trigonal MgZn2SSe2 (11-20) in P3m1, 6.0 Å film; optPBE-vdW; CBM depth below vacuum: 3.8 eV
Ag2AlGaCl2Br6 in P1; DFT-r2SCAN (remark: doubtful); hole effective mass (harmonic mean over directions): 2.505 m₀